crystal & case & theory & remark & change in the ideal tensile strength from the clean boundary's [%] \\
\hline
interstitial H at the Σ5 (210)[001] symmetric tilt grain boundary in fcc Cu & one H atom per 0.14 nm² of boundary, pulled along its normal at 0 K with the lateral lattice held, 30-site bicrystal 3.6 Å across at its narrowest with boundaries 12 Å apart & RPBE & not checked against measurements & -23.5 \\